strontium platinum arsenide (Sr2PtAs2) (#12); DFT-PBEsol; resistivity at 300 K of a square wire 8 nm wide 46.1 μΩ cm
Li-Cu compound LiCu (#227); DFT-r2SCAN; phonon-limited resistivity at 300 K along the best direction in r2SCAN, with any correction for spin-orbit coupling 11.20 μΩ cm
Li2HgTl (P4/mmm), (111) surface; r2SCAN+rVV10; surface energy 0.7 J/m2
tantalum vanadium boride (TaVB4) (#191); DFT-r2SCAN; bulk modulus 277 GPa
bismuth gallium telluride (BiGaTe) (#62), (101) face; r2SCAN+rVV10; surface energy 0.4 J/m2
Li-Pt compound LiPt7 (#225); Ziman's formula (on r2SCAN's electron-phonon coupling, with PBEsol's spin-orbit correction); rise of the phonon-limited resistivity with temperature at 300 K in r2SCAN, with any correction for spin-orbit coupling 0.349 % per K
double perovskite Ca2InTaO6; Boltzmann equation in the hybrid HSE06; share of the lattice thermal conductivity that is tunnelling between modes at 300 K by the Boltzmann equation in HSE06 12.37 %; ratio of the best direction's lattice thermal conductivity to the worst's at 300 K by the Boltzmann equation in HSE06 1.15; lattice thermal conductivity in its worst direction at 300 K by the Boltzmann equation in HSE06 4.37 W/(m K); mean width of the phonons, as a share of their frequency, at 300 K by the Boltzmann equation in HSE06 2.53 %; mean lattice thermal conductivity in HSE06 at 300 K 4.7 W/(m K)
MgSiSbP (#24); DFT-r2SCAN; electronic permittivity by r2SCAN 9.60